Formula, Space group, Method, Remark, Highest mode slope [cm-1/GPa], Highest mode Gruneisen parameter, Bulk modulus [GPa]
Co3Sn4, C2/m, r2SCAN meta-GGA, "In frozen waves, with the same functional and other k-points, the mode nearest to the one at 65 cm⁻¹ lies at 87, so that frequency is doubtful", 3.6, 1.35, 97